HSE06 on r²SCAN geometries gives a Ga atom (bonded to 5 O at 1.83 to 2.29 Å) in a-InGaO (In:Ga = 2:1) (defect-free, quenched sample 3) (remark: such values missed their lab check; a learned potential made the glass) a C_Q(⁷¹Ga) of 27.6 MHz.

r2SCAN gives Si on Ga's site with added H near the interface of Al2O3 on GaN(0001) (3.5 Å into the GaN from interface 1, the Ga face, (0001), of GaN against Al2O3) (remark: one site in one model; shallow levels aren't counted; the passivant doesn't stay bonded at the defect; its depth differs with its charge) a thermodynamically stable charge state for E$_{F}$ at the GaN valence band maximum of 2 e and a thermodynamically stable charge state at E$_{F}$ = E$_{CBM}$ in GaN of 0.00 e.

G0W0@ωB97X-D3(BJ)//ωB97X-D3(BJ) gives gaseous AlH2(iPr) (name: dihydrido(isopropyl)aluminium) a binding energy of occupied level 1, counted from the highest, with levels of like energy grouped of 9.7 eV.

r2SCAN gives an O atom (bonded to 2 Ga and 1 Zn; 3.52 Å from the defect) at an O vacancy (charge 0; the missing O was bonded to 4 Zn; nearest metals Zn at 1.6 Å, Zn at 1.8 Å, Zn at 1.8 Å, Zn at 2.9 Å and Zn at 3.1 Å) in amorphous In-Ga-Zn-O (In:Ga:Zn = 1:3:6) (remark: not checked against measurements; a learned potential made the glass; with the core hole its sign may differ) an initial-state ΔBE(O 1s) vs. the O mean in the defect-free film of -0.33 eV and a defect-induced initial-state shift in the O 1s binding energy of the same atom of -0.24 eV.

r2SCAN predicts that an O atom (bonded to 2 Ga and 2 Zn; 3.10 Å from the defect) at an O vacancy (charge 0; the missing O was bonded to 2 In and 1 Zn; nearest metals In at 1.7 Å, In at 1.9 Å, Zn at 2.0 Å, Zn at 2.9 Å and Ga at 3.6 Å) in amorphous In-Ga-Zn-O (In:Ga:Zn = 2:1:2) (remark: not checked against measurements; a learned potential made the glass; with the core hole its sign may differ) has an initial-state ΔBE(O 1s) vs. the O mean in the defect-free film of 0.54 eV and a defect-induced initial-state shift in the O 1s binding energy of the same atom of 0.07 eV.

r²SCAN+rVV10 gives a bilayer of GaSe-type Ga2SeTe (Te-Ga-Ga-Se from the bottom) on SnSe2 sliding from AbC AccA to AbC BaaB stacking (sites lettered from the bottom, anions in capitals, strained to a common lattice) (remark: not checked against measurements; rough, as the gap is nearly or fully closed; the shear stress is rough) an ideal interlayer shear strength for sliding from AbC AccA stacking of 359 MPa.

r²SCAN+rVV10 gives a gain peak (mostly the O-H stretch of hydrogen-bonded OH bonded to two Hf; the lower in wavenumber of 2 such) in the infrared difference spectrum (after less before, reacting groups only, field normal to the surface, 20 cm-1 line width) of the step O-H* + MoO2Cl2 → O-MoO2Cl* + HCl on hydroxylated monoclinic HfO2(001), with 7.6 bridging OH per nm² (1.1 nm² cell) (remark: such values missed their lab check in r2SCAN+rVV10; the product may have lower forms) a harmonic vibrational frequency of 3025 cm^-1.

r²SCAN+rVV10 on rev-vdW-DF2 geometries predicts that an ordered monolayer of the sulfonic acid C18H38O3S (R-SO3H → RSO3* + H*, R = octadecyl, H* on a surface anion) on bare wurtzite ZnO(10-10) (2.98 molecules per nm², 1 per cell) (remark: this kind of calculation missed its lab check; such changes were mostly too negative) has a vacuum level shift ΔE$_{vac}$ on coating, excluding band bending of 0.10 eV.